r2SCAN+rVV10 run on α-cristobalite SiO2(101) slab bearing 4.9 single silanols (≡Si-OH) per square nanometer of surface, band of the Si-O stretch of OH bonded to Si (mixed with the bend of OH bonded to Si; motion of the slab's own bonds; the higher in wavenumber of 2 such; one mode per cell) at the reacting site before the step O-SiMe3* + SiH2(NEt2)2 → O-SiH2(NEt2)* + SiMe3(NEt2) (earlier: SiMe3(NMe2) binds at O-H and loses NMe2 as HNMe2), 1.6 nm² surface cell (remark: not checked against measurements) finished: infrared intensity (per cell, field normal to the surface) = 2.4 km/mol